Calculated properties

formula & space group & functional & result \\
\hline
orthorhombic ordered Hg0.75Cd0.25Se & Pmn21 & r²SCAN+rVV10 & shear modulus 12 GPa; Young's modulus 35 GPa \\
cubic RbAlO2 & Fd-3m & r²SCAN+rVV10 & density-of-states mass of the electrons 0.39 mₑ; density-of-states mass of the holes 10.68 mₑ; electrons' least distance to the next band, among the states near their edge 2.71 eV; electron mass in the lightest direction 0.40 mₑ; electron mass in the heaviest direction 0.40 mₑ; distance from the electrons' edge to the other spin's 0.00 eV \\